Computed values

r2SCAN+rVV10 run on IrTlBr6 (C2/m) finished: Br 4p-band center vs. VBM (occupied states) = -2.60 eV
r2SCAN+rVV10 run on Rb4NaNp3Se8 (R-3m) finished: calculated energy gap = 0.0 eV